First-principles data

formula; space group; system; theory; remark; result
Mg₄SnS₄Te; R3m; in the unit cell of Cd₄SnS₄Te; DFT-PBEsol; -; softest optical mode frequency at q = 0 (negative if unstable) 51.47 cm-1
SrCa₄CdS₆; C2/m; in the unit cell of SrCa₄CdSe₆; PET-OMAD-S (machine-learned potential); without LO-TO splitting; highest optical phonon frequency at Γ 228 cm-1